DFT results

Calculations on sanguite (KCuCl3) with r2SCAN+rVV10 yield an energy to give off Cl2 of 2.45 eV per molecule and a mass that the first step gives off as Cl2 of 8.5 %.